DFT results

Nb2FeTeS5 in Cm | HSE06 (remark: doubtful: it includes the strain energy of another functional's geometry) | formation energy per atom -0.8 eV per atom
AlB7P6As2 in P3m1 | HSE06 (remark: doubtful: it includes the strain energy of another functional's geometry) | formation energy per atom -0.3 eV per atom
Al2NP in R3m | PBEsol+D3 | formation energy per atom -0.8 eV per atom
SnSb4Se7 in P-3m1 | BEEF-vdW | formation energy per atom -0.3 eV per atom
AgCu2Au in I-4m2 | PET-MAD-S 1.6 (machine-learned potential) | formation energy per atom 0.0 eV per atom
CoPt12Re3 in P4/mmm | PET-OMat-S (machine-learned potential) | formation energy per atom 0.0 eV per atom
PbVO2 in R-3m | r²SCAN+rVV10 (remark: doubtful: it includes the strain energy of another functional's geometry) | formation energy per atom -1.9 eV per atom
Ag3Sr2BaO6 in C2/m | PBEsol | formation energy per atom -1.5 eV per atom
C14H10Sb4 in P-1 | r²SCAN+D3(BJ) | formation energy per atom 0.2 eV per atom
ordered CuAl0.25Ga0.75O2 in P1 | MACE-MPA-0 (machine-learned potential) | formation energy per atom -1.5 eV per atom
Rb4BeAsP in P1 | r2SCAN | formation energy per atom -0.5 eV per atom
Cu2Si2PBi3 in C2 | PET-MAD-S 1.6 (machine-learned potential) | formation energy per atom 0.2 eV per atom
Co2YGe2 in I4/mmm | r2SCAN | formation energy per atom -0.6 eV per atom
AuPtSe2 in P2/m | MACE-MPA-0 (machine-learned potential) | formation energy per atom -0.2 eV per atom
LiScO2 in P6_3/mmc | AM05 | formation energy per atom -2.9 eV per atom
PbSe2 (lead diselenide) in Pbcn | HSE06 (remark: doubtful: it includes the strain energy of another functional's geometry) | formation energy per atom -0.3 eV per atom